[SCAN+rVV10] orthorhombic scandium sesquiselenide (space group Immm), uniaxial strain ∥ [010]: +1%, transverse dimensions constant: elastic strain energy = 0.837 meV per atom, uniaxial stress (tension positive) = 1.484 GPa
[DFT (r2SCAN)] LaLuCu2O2Se2 (space group P4mm), -1% biaxial strain in the (100) plane: elastic strain energy = 1.836 meV per atom, mean in-plane stress (negative in compression) = -1.756 GPa
[PET-MAD-S 1.6 (machine-learned potential)] CdSe (space group R3m), -1% uniaxial strain along [1-100]: elastic strain energy = 0.408 meV per atom, uniaxial stress (tension positive) = -0.450 GPa
[SOGGA] orthorhombic caesium nitrate (space group Pmmn), under biaxial strain of +1% in the (100) plane: elastic strain energy = 0.274 meV per atom, mean in-plane stress (negative in compression) = 0.467 GPa